Simulation summary

When an O atom (bonded to 3 In and 1 Zn; 3.51 Å from the defect) at interstitial H (charge +1; as a hydroxyl; nearest metals Zn at 2.5 Å, In at 2.8 Å, In at 2.9 Å, In at 3.0 Å and In at 3.0 Å) in amorphous 10:1:1 indium-gallium-zinc oxide is calculated with r2SCAN (remark: not checked against measurements; a learned potential made the glass; the structure isn't a minimum in HSE06; includes a lasting rearrangement of the glass; without the cell's charged background, about 0.2 eV higher per unit of positive charge; with the core hole its sign may differ), the O 1s binding energy shift without final-state effects, relative to the O average in the defect-free film is 0.05 eV and the defect-induced initial-state shift in the O 1s binding energy of the same atom is -0.22 eV. When the band of the antisymmetric Hf-Cl stretch of Cl bonded to Hf (one mode per cell) at the reacting site after the step S-H* + HfCl4 → S-HfCl3* + HCl on Ge(100)-(2×1), with one SH and one H on each dimer, and every SH on the same side of the row (1.3 nm² cell) is calculated with PBEsol (remark: the product may have lower forms), the harmonic vibrational frequency is 331 cm-1.